Computed values

A surface O atom (bonded to Si; accepting an H bond from N, accepting an H bond from O; level with the adsorbate-free surface's top heavy atom) beside reacted Zr(NMe2)4 (turned into C8H26N4Zr (with H2 from the slab, on O)) on hydroxylated α-cristobalite SiO₂(101) (single silanols, 4.9 OH/nm²) (coverage 0.61 × 10¹⁴ cm⁻²) was studied in PBEsol ΔSCF on r2SCAN+rVV10 geometries (remark: its lab check passed, but had no case like this; other products may be lower), where its binding energy Eb of the oxygen 1s level with respect to the vacuum level of the surface without adsorbates (calibrated to one measured line) equals 535.13 eV and its ΔBE(O 1s) vs. the substrate peak equals -2.81 eV.

A surface O atom (bonded to Hf, and to C of the adsorbate; accepting an H bond from O; 1.7 Å below the adsorbate-free surface's top heavy atom) beside intact adsorbed CF3COOH on amorphous HfO₂ with 6.7 OH groups/nm² (coverage 0.84 × 10¹⁴ cm⁻²) was studied in r2SCAN ΔSCF on r2SCAN+rVV10 geometries (remark: its lab check passed, but had no case like this; one small patch, and a learned potential made the glass; at best metastable, as a reacted form is lower; a bond of the surface opens), where its binding energy Eb of the oxygen 1s level with respect to the vacuum level of the surface without adsorbates (calibrated to one measured line) equals 536.12 eV, its ΔBE(O 1s) vs. the substrate peak equals 1.77 eV, its O 1s core-level shift excluding final-state screening, relative to the same line of the substrate equals 0.94 eV and its core-hole screening contribution to the O 1s BE shift relative to the substrate signal equals 0.83 eV.